We ran DFT-r2SCAN on Zr2GeSi3 in C2221 and found that its net moment is 0.0 μB/atom.

We ran DFT-r2SCAN on ThMg in Pm-3m and found that its net moment is 0.0 μB/atom.

We ran DFT-HSE06 on AsGePZn in Cc and found that its net moment is 0.0 μB/atom.

When Cu2TiSe3 in C2/m is calculated with DFT-r2SCAN, the net moment is 0.0 μB/atom.